Simulation summary

ordered Ge0.4Si0.6 (No. 12), P_{Si} center (site 2 of 3), on 1 of 18 sublattice sites by MACE-MPA-0 (machine-learned potential) → substitution energy E_sub -0.06 eV
ordered Hf0.25Zr0.25Ti0.5N (No. 2), Bi_{Ti} center, on 1 of 8 sublattice sites by MACE-MPA-0 (machine-learned potential) → substitution energy E_sub 7.92 eV
ordered In0.75Ga0.25Te0.5Se0.5 (No. 156), Al_{In} center (next to 1 In and 3 Se), on 1 of 12 sublattice sites by PET-MAD-S 1.6+D3(BJ) (machine-learned potential) → substitution energy E_sub -0.12 eV
Zr6CN3 (No. 146), Cl_{N} center (site 3 of 3), on 1 of 12 sublattice sites by DFT-PBE → substitution energy E_sub 2.24 eV
ordered Cs0.25K0.75Cl (No. 12), Ba_{Cs} center, on 1 of 4 sublattice sites by PET-OMAD-S (machine-learned potential) → substitution energy E_sub -1.07 eV
Ge2SbAlTe5 (No. 156), Sn_{Al} center, on 1 of 4 sublattice sites by rev-vdW-DF2 (remark: doubtful: it includes the strain energy of another functional's geometry) → substitution energy E_sub 0.48 eV
MoTaS4 (No. 187), Te_{S} center (next to 3 Ta), on 1 of 16 sublattice sites by optB86b-vdW (remark: doubtful: it includes the strain energy of another functional's geometry) → substitution energy E_sub 1.62 eV
TiZrHfN3 (No. 5), C_{N} center (site 2 of 3), on 1 of 15 sublattice sites by SevenNet-l3i5 (machine-learned potential) → substitution energy E_sub 1.37 eV
ordered Ta0.5Nb0.5C (No. 187), vanadium atom occupying a Nb lattice site, on 1 of 8 sublattice sites by MACE-MPA-0 (machine-learned potential) → substitution energy E_sub 0.29 eV
Al2Ta3TiC2 (No. 156), Ge_{C} center (next to 6 Ta), on 1 of 8 sublattice sites by r2SCAN+rVV10 (remark: doubtful: it includes the strain energy of another functional's geometry) → substitution energy E_sub 5.49 eV
Hf3Ti3C2N4 (Cm), Pb substituting for Ti (next to 1 C and 5 N), 1 in 9 by DFT-PBEsol → substitution energy E_sub 7.65 eV
bcc indium metal, Cd_{In} center, on 1 of 32 sublattice sites by BLYP (remark: doubtful: it includes the strain energy of another functional's geometry) → substitution energy E_sub -0.05 eV
GeSb2STe3 (R3m), Bi substituting for Ge, 1 in 4 by DFT (LDA) (remark: doubtful: it includes the strain energy of another functional's geometry) → substitution energy E_sub 0.23 eV
Mo3NbS7Se (No. 156), Sb_{S} center (site 6 of 7), on 1 of 21 sublattice sites by PBE+D3(BJ) → substitution energy E_sub 2.12 eV
ordered In0.5Ga0.5P0.5As0.5 (No. 156), Zn_{In} center (next to 3 As and 1 P), on 1 of 8 sublattice sites by PET-OMat-S (machine-learned potential) → substitution energy E_sub 0.01 eV
GeSi4C (No. 156), Bi_{Ge} center, on 1 of 4 sublattice sites by PET-OMAD-S (machine-learned potential) → substitution energy E_sub 2.28 eV
ordered Cd0.875Hg0.125Se0.75Te0.25 (No. 38), As_{Se} center (site 4 of 4), on 1 of 12 sublattice sites by PET-MAD-S 1.6 (machine-learned potential) → substitution energy E_sub 1.74 eV
CoFeBaAs2 (No. 119), Mo_{Fe} center, on 1 of 5 sublattice sites by MACE-MPA-0 (machine-learned potential) → substitution energy E_sub 0.35 eV
RuIrO4 (P-421m), Al substituting for Ru, 1 in 4 by DFT-PBEsol → substitution energy E_sub -4.51 eV
MoGeSi (No. 107), Pb_{Ge} center, on 1 of 9 sublattice sites by SevenNet-0 (machine-learned potential) → substitution energy E_sub 2.43 eV
In2Al2AsSb3 (Pm), Te substituting for As (site 1 of 2), 1 in 4 by PET-OMat-S+D3(BJ) (machine-learned potential) → substitution energy E_sub 0.15 eV
ZrO2 (P42/nmc), Bi substituting for Zr, 1 in 8 by DFT (LDA) → substitution energy E_sub 8.48 eV
tetragonal lanthanum carbide (No. 139), B_{C} center, on 1 of 16 sublattice sites by DFT-r2SCAN → substitution energy E_sub 0.85 eV
4H-zinc(II) sulfide, Cd_{Zn} center (site 1 of 2), on 1 of 16 sublattice sites by DFT-PBE → substitution energy E_sub 0.50 eV